[r2SCAN] tantalum (space group No. 229), He(i) defect, He at its preferred site, with 4 Ta in its coordination shell: lowest of the three local vibrational mode energies of He (host atoms fixed) = 59 meV, energy quantum of the second-highest of the three localised helium vibrations with the host held fixed = 61 meV, highest of the three localised-mode energies of helium (frozen host) = 61 meV
[r2SCAN] Mo3Al (space group Pm-3n), He migration by the interstitial mechanism, at the highest saddle for diffusion in three dimensions, He next to 3 Mo and 1 Al: ħω of He (softer of two modes perpendicular to the path, fixed host) = 72 meV, upper local-mode energy ħω_⊥ of helium transverse to the path (frozen host) = 83 meV